{"formula": "solid Cu(C5HF6O2)2", "case": "molecular solid, P1̄, 1 f.u. per primitive cell", "xc": "r²SCAN-D4//rev-vdW-DF2", "remark": "the same calculation in rev-vdW-DF2 missed its lab check on differences between like compounds; melting and decomposition are ignored; this method overstates metal-organics' vapor pressures, on average over tenfold; a very soft mode may overstate the entropy and pressure", "log10 of the vapor pressure in Pa (25 °C)": -1.2, "log10 of the vapor pressure in Pa (50 °C)": 0.4}
{"formula": "solid Ga2(C4H11OSi)2(CH2SiMe3)4 (C4H11OSi has SMILES C[Si](C)(C)C[O-], CH2SiMe3 has SMILES C[Si](C)(C)[CH2-])", "case": "2 formula units per primitive cell of the P1̄ molecular crystal", "xc": "r²SCAN-D4//rev-vdW-DF2", "remark": "the same calculation in rev-vdW-DF2 missed its lab check on differences between like compounds; melting and decomposition are ignored; this method overstates metal-organics' vapor pressures, on average over tenfold", "log10 of the vapor pressure in Pa (25 °C)": -4.1, "log10 of the vapor pressure in Pa (150 °C)": 3.2, "log10 of the vapor pressure in Pa (200 °C)": 5.0, "log10 of the vapor pressure in Pa (250 °C)": 6.5, "sublimation temperature at a vapor pressure of 1 Torr [K]": 398}
{"formula": "solid In(C8H18PS2)3 (C8H18PS2 has SMILES CC(C)CP(=S)([S-])CC(C)C)", "case": "2 formula units per primitive cell of the R3̄ molecular crystal", "xc": "r²SCAN+rVV10//rev-vdW-DF2", "remark": "the same calculation in rev-vdW-DF2 missed its lab check on differences between like compounds; melting and decomposition are ignored", "log10 of the vapor pressure in Pa (25 °C)": -15.5, "log10 of the vapor pressure in Pa (275 °C)": 0.6, "log10 of the vapor pressure in Pa (325 °C)": 2.1, "log10 of the vapor pressure in Pa (375 °C)": 3.5, "sublimation temperature at a vapor pressure of 1 Torr [K]": 598}
{"formula": "solid Al2Ni(acac)4(OiPr)4", "case": "molecular crystal, space group Ccce, 2 formula units per primitive cell", "xc": "rev-vdW-DF2", "remark": "this method missed its lab check on differences between like compounds; melting and decomposition are ignored; this method overstates metal-organics' vapor pressures, on average over tenfold; a very soft mode may overstate the entropy and pressure; this functional's sublimation energies depend on the pseudopotentials", "log10 of the vapor pressure in Pa (25 °C)": -11.7, "log10 of the vapor pressure in Pa (200 °C)": 0.5, "log10 of the vapor pressure in Pa (250 °C)": 2.5, "log10 of the vapor pressure in Pa (300 °C)": 4.1, "sublimation temperature at a vapor pressure of 1 Torr [K]": 512}